DFT results

Compound	Space group	Method	Result
La$_6$Ru$_2$Zn	C2/m, monoclinic	DFT-r2SCAN	Im ε$_{inter}$ at ħω = 0.5 eV 86; Im ε$_{inter}$ at ħω = 0.75 eV 54; Im ε$_{inter}$ at ħω = 1 eV 44; Im ε$_{inter}$ at ħω = 1.25 eV 35; Im ε$_{inter}$ at ħω = 1.5 eV 30; Im ε$_{inter}$ at ħω = 2 eV 21
Al$_5$CaCu$_2$	Immm, orthorhombic	DFT-r2SCAN	stiffness matrix element C$_{44}$ 59.8 GPa; stiffness matrix element C$_{55}$ 54.5 GPa; stiffness matrix element C$_{66}$ 69.9 GPa
CH$_6$BeCl$_3$P	Pc, monoclinic	r²SCAN+rVV10 shifted to the HSE06 gap	lowest photon energy with direct absorption coefficient α$_{dir}$ ≥ 1 μm⁻¹ 6.87 eV; calculated absorption threshold measured from the band-gap energy 0.16 eV; lowest photon energy with direct absorption coefficient α$_{dir}$ ≥ 10 μm⁻¹ 7.15 eV; coefficient of direct absorption for 589 nm light 0.00 per μm; maximum theoretical PV efficiency for a 0.5-micrometer-thick absorber (direct absorption only) 0.0 %
Co5Ga2As	Pbam	DFT-r2SCAN	mean Bader charge on cobalt atoms -0.07 e; mean Bader charge on gallium atoms 0.33 e; mean Bader charge on arsenic atoms -0.31 e